crystal  space group  functional  result
SrBi₄Nb₂O₁₁Te  Pmc2₁, No. 26  DFT (r2SCAN)  D_calc 7.90 g/cm3; E_compound − E_competing phases 4 meV per atom; cohesive energy E_c 5.10 eV/atom
Bi₂MgO₆  P321, No. 150  DFT (r2SCAN)  D_calc 7.77 g/cm3; E_compound − E_competing phases 64 meV per atom; cohesive energy E_c 3.93 eV/atom
MgAl₅  Cmcm, No. 63  optB86b-vdW  D_calc 2.53 g/cm3; E_compound − E_competing phases 33 meV per atom; DOS at the Fermi level 0.41 per eV per atom
Cu₂AuGa₈  P4/mmm, No. 123  DFT (r2SCAN)  D_calc 7.67 g/cm3; E_compound − E_competing phases 45 meV per atom; cohesive energy E_c 3.15 eV/atom; DOS at the Fermi level 0.28 per eV per atom